Computed values

Within r2SCAN on HSE06 geometries, vanadium (V, which isn't a vacancy) on C's site in C (space group Fd-3m) (charge -1, spin 1, about Td symmetry, nucleus: C with 4 C at 1.53 to 1.55 Å, 4.38 Å from the atom with the most spin, mean of 12 alike) (remark: in a test radical the isotropic part was over 25% off the all-electron value) is found to have an isotropic ¹³C hyperfine coupling a of 1.05 MHz and an axial ¹³C hyperfine coupling b (A∥ = a + 2b) of 0.22 MHz.
A beryllium-for-silicon substitution complexed with a nitrogen-for-carbon substitution in 4H-CSi (4H polytype, charge 0, spin 1/2, on the hexagonal site of C and the hexagonal site of Si, about Cs symmetry, nucleus: C with 4 Si at 1.89 to 1.91 Å, 2.98 Å from the atom with the most spin, mean of 2 alike) was studied in PBEsol on HSE06 geometries, where its isotropic ¹³C hyperfine coupling a equals 7.36 MHz, its axial ¹³C hyperfine coupling b (A∥ = a + 2b) equals 6.12 MHz and its net spin on the atom (in its Voronoi cell) equals 0.056 electrons.